| Crystal | Symmetry | Case | Theory | Result |
|---|---|---|---|---|
| Ag2Sn | I4/mmm | (100) surface, 5.5 Å film | DFT (r2SCAN) | density of states within about 0.2 eV of the Fermi energy 0.277 states/eV per atom |
| Pt₂In₃ | - | (0001)-cut slab, about 11 Å thick, with Sn for the outermost In | DFT (PBEsol) | density of states within about 0.2 eV of the Fermi energy 0.503 states/eV per atom |
| FeB-type zirconium monogermanide | - | (001)-oriented surface, 5.4 Å film | HSEsol | density of states within about 0.2 eV of the Fermi energy 0.436 states/eV per atom |
| Sc₂NbZn | No. 123 | (110)-oriented surface, 4.3 Å film | rVV10 | density of states within about 0.2 eV of the Fermi energy 1.052 states/eV per atom |
| Ba2TaS2Se2 | I4/mmm | (100) surface, 4.8 Å film | hybrid DFT (HSE06) | density of states within about 0.2 eV of the Fermi energy 0.453 states/eV per atom |
| VNi₂Ga | No. 123 | (110)-oriented surface, 7.4 Å film | GAM | density of states within about 0.2 eV of the Fermi energy 0.932 states/eV per atom |
| Cu₈P | No. 139 | (100)-oriented surface, 11.3 Å film | r2SCAN+D3(BJ) | density of states within about 0.2 eV of the Fermi energy 0.316 states/eV per atom |
| YNbSi | No. 129 | - | DFT (PBEsol) | density of states within about 0.2 eV of the Fermi energy 1.029 states/eV per atom; elastic modulus C11 123.2 GPa; elastic modulus C12 139.3 GPa; elastic modulus C13 68.73 GPa; elastic modulus C33 191.4 GPa; elastic modulus C44 65.46 GPa |
| MnCu₃Al₄ | No. 123 | (110)-oriented surface, 4.1 Å film | hybrid DFT (HSE06) | density of states within about 0.2 eV of the Fermi energy 0.241 states/eV per atom; largest single-site spin moment (m_max) 4.323 μ_B |
| HfZr₂Ga₂ | No. 127 | - | DFT (PBEsol) | density of states within about 0.2 eV of the Fermi energy 1.084 states/eV per atom |
| LuSn₂ | No. 63 | (001)-oriented surface, 10.6 Å film | hybrid DFT (HSE06) | density of states within about 0.2 eV of the Fermi energy 0.465 states/eV per atom |
| Sc₄Pt₂Ag | No. 166 | - | DFT-LDA | density of states within about 0.2 eV of the Fermi energy 0.852 states/eV per atom |